Computed values

Q: What does PET-OMAD-S (machine-learned potential) give for a $\mathrm{Vac_{W}}$[0] center in VWIr$_2$ in P4/mmm (32-atom supercell, referenced to the pure elements)?
A: The ΔE$_f$ is 2.6 eV.

Task: estimate the r²SCAN result for the (11-20) surface of RhPt3 in R-3m (8.2 Å film).
Answer: average nearest-neighbour interatomic distance 2.651 Å, slab thickness between the outermost nuclei 6.734 Å and shortest interatomic distance 2.561 Å